Calculated properties

amorphous Si$_{3}$N$_{4}$ with 4.3×10¹⁴ cm⁻² NH$_{2}$ and 4.3×10¹⁴ cm⁻² NH, reaction RuO4 → RuO4* (in which the surface's Si-N bond parts) at a full inhibitor layer of butyltrihydroxysilane (bound by Si(nBu)(OH)3 + NH2* → SiC4H11O3* + NH3; 3.4 per nm²), 1.16 nm² cell, gas at 10 Pa by transition-state theory on HSE06-D3(BJ)//r²SCAN+rVV10 (remark: not checked against measurements; a structure isn't fully relaxed; from a constrained structure, not a true saddle; its edge-sharing tetrahedra may be unusually reactive; its electronic state is in doubt; one patch of a glass that a learned potential made; the slab has a lower form; with estimated vibrations) => common logarithm of the forward reaction rate coefficient (per second, from the adsorbed state) at 250 °C -13.1